## ZnCd3O4 (Pm-3m)
PBEsol results
remark: doubtful: the cell and its end members may not have kept one structure
ΔH_mix relative to CdO (Fm-3m) and ZnO (Fm-3m): 72.24 meV/atom